Simulation summary

Within DFT (PBE), BaCaCu2Se4 in P4/mmm is found to have a formation enthalpy of -0.95 eV/atom. NiMnSb in I-4m2, no. 119 was studied in DFT (PBE) (remark: not the ground state), where its formation enthalpy equals -0.15 eV/atom. Within RPBE, MnPTe3 in C2/m, no. 12 (remark: doubtful: it includes the strain energy of another functional's geometry) is found to have a formation enthalpy of 0.00 eV/atom. Within PBE+U, Bi3Fe2CoO9 in C2/m, no. 12 is found to have a formation enthalpy of -1.58 eV/atom. MnCo6 in Cmcm, no. 63 was studied in SevenNet-l3i5 (machine-learned potential), where its formation enthalpy equals 0.13 eV/atom. Within MACE-MPA-0 (machine-learned potential), half-Heusler TaFeSb is found to have a formation enthalpy of -0.17 eV/atom. Within DFT (PBE), Ba2ZrTiO6 in P4/mmm, no. 123 (remark: doubtful: it includes the strain energy of another functional's geometry) is found to have a formation enthalpy of -3.17 eV/atom. SrCaSb4O12 in P-31m, no. 162 was studied in DFT (PBEsol), where its formation enthalpy equals -2.01 eV/atom. Within r2SCAN+rVV10, Ge3Si in P-3m1 is found to have a formation enthalpy of 0.02 eV/atom. CrBiO4 in Cmcm, no. 63 was studied in DFT (PBEsol) (remark: doubtful: it includes the strain energy of another functional's geometry), where its formation enthalpy equals -1.52 eV/atom. LuCuNI in P3m1, no. 156 was studied in DFT (PBEsol) (remark: doubtful), where its formation enthalpy equals -0.92 eV/atom. Within r2SCAN+D3(BJ), GaSbSe2Te in R3m (remark: doubtful: it includes the strain energy of another functional's geometry) is found to have a formation enthalpy of -0.27 eV/atom. GePb5 in P3m1, no. 156 was studied in DFT-LDA (remark: doubtful: it includes the strain energy of another functional's geometry), where its formation enthalpy equals 0.31 eV/atom. Within DFT (PBE), TaNb3N4 in Pmm2 is found to have a formation enthalpy of -1.11 eV/atom. Within MACE-MPA-0 (machine-learned potential), Sc2O2Se in I4/mmm, no. 139 is found to have a formation enthalpy of -2.98 eV/atom. Within PET-OMAD-S (machine-learned potential), Zr2Al3C4 in P63/mmc, no. 194 is found to have a formation enthalpy of -0.52 eV/atom. Within DFT (PBEsol), Cu2HgHfS4 in I-42m is found to have a formation enthalpy of -0.64 eV/atom. Within MACE-MPA-0 (machine-learned potential), Sn2Ge2TeO in P4mm, no. 99 is found to have a formation enthalpy of -0.11 eV/atom. TiHf in P4/mmm, no. 123 was studied in DFT (PBE) (remark: doubtful: it includes the strain energy of another functional's geometry), where its formation enthalpy equals 0.11 eV/atom. TiSnPt2S8 in C2/m, no. 12 was studied in PET-OMat-S (machine-learned potential), where its formation enthalpy equals -0.57 eV/atom. ZrSnS4 in P-3m1 was studied in PBE+D3(BJ), where its formation enthalpy equals -1.10 eV/atom. Within DFT (PBE), LuTiNi11 in Imm2, no. 44 is found to have a formation enthalpy of -0.26 eV/atom. GaBN2 in P3m1 was studied in AM05, where its formation enthalpy equals -0.69 eV/atom. La2BiAlO6 in R-3, no. 148 was studied in DFT (PBE), where its formation enthalpy equals -2.70 eV/atom. Within rev-vdW-DF2, Zr2WMoN4 in Cm, no. 8 is found to have a formation enthalpy of -1.09 eV/atom. Within RPBE, K2IBr in P4/mmm, no. 123 is found to have a formation enthalpy of -1.66 eV/atom. Within DFT (PBEsol), SiGe in P3m1, no. 156 is found to have a formation enthalpy of 0.03 eV/atom. Within DFT (PBEsol), Ag2PbGeS4 in Ama2, no. 40 is found to have a formation enthalpy of -0.19 eV/atom. When Ag2PbGeS4 (phase not stated) is measured, the formation enthalpy is -303.6 kJ/mol (298 K, saturated solid solution based on the compound, extrapolated from 240-290 C, EMF). AgSb2 in P21/c, no. 14 was studied in PET-OMAD-S (machine-learned potential), where its formation enthalpy equals 0.13 eV/atom. MoAsBr in P-6m2, no. 187 was studied in PET-OMat-S (machine-learned potential) (remark: doubtful: it includes the strain energy of another functional's geometry), where its formation enthalpy equals 0.04 eV/atom. Hf3Nb2O10 in I4/mmm was studied in SCAN, where its formation enthalpy equals -3.28 eV/atom. Within PBE+D3(BJ), WMoS4 in R3m, no. 160 is found to have a formation enthalpy of -0.98 eV/atom.